Simulation summary

## SbAsTe3 in C2/m
r²SCAN+rVV10 results
crystal density: 6.12 g/cc
E_compound − E_competing phases: 16 meV per atom
cohesion energy: 2.73 eV atom⁻¹

## HfTi₂O₆ in P4₂/mnm, tetragonal
r²SCAN results
crystal density: 6.16 g/cc
E_compound − E_competing phases: 41 meV per atom
cohesion energy: 7.09 eV atom⁻¹